DFT results

r²SCAN run on Y2Si in I4/mmm, partner: MgO(001), face: (0 0 1) finished: work of adhesion to MgO(001) (r2SCAN) = 0.53 J m-2